Calculated properties

Crystal & Space group & Theory & Result \\
\hline
CdNaPS$_4$ & I$\bar{4}$ & SevenNet-0 (machine-learned potential) & elastic constant C44 3.93 GPa; Poisson's ratio (Hill average) 0.411; longitudinal speed of sound in a polycrystal 3.276 km/s; transverse speed of sound in a polycrystal 1.274 km/s; elastic Debye temperature 142.6 K \\
NbS & P-6m2 & WC & density of states within about 0.2 eV of the Fermi level 0.628 states/eV per atom; mean Fermi velocity 5.622 10⁵ m/s \\